Computed values

Q: What does r2SCAN meta-GGA give for ZrCl3 (P63/mcm)?
A: The formation energy is -2.0 eV/atom.
Measurements on ZrCl3 (phase not stated) find a formation enthalpy of -179 kcal/mol (single crystal, 298.15 K).

Task: estimate the r2SCAN meta-GGA result for Au-197 Mossbauer data on Sr3Au2Al3 (Cmcm).
Answer: quadrupole splitting (Au) 2.03 mm/s, field gradient Vzz (Au) 18.8 ×10²¹ V/m² and field gradient's asymmetry (Au) 0.32

Q: What does HSE06 hybrid DFT give for CsPa2S5 (Immm)?
A: The calculated band gap is 0.9 eV.

Q: What does r2SCAN meta-GGA give for Au-197 Mossbauer data on Y3Au2Ga3 (Cmcm)?
A: The quadrupole splitting (Au) is 2.28 mm/s, the field gradient Vzz (Au) is 21.4 ×10²¹ V/m² and the field gradient's asymmetry (Au) is 0.09.